At the HSE06 level, Sc3ZnS (Pm-3m, no. 221) shows a computed E_gap of 0.00 eV.
At the HSE06 level, TaIrAuNi (I-4m2, no. 119) shows a computed E_gap of 0.00 eV.
According to HSE06, SrZn2Y (Fm-3m, no. 225) has a computed E_gap of 0.00 eV.
At the r²SCAN+rVV10 level, Pb5SnS5Te (P3m1, no. 156) shows a computed E_gap of 0.20 eV.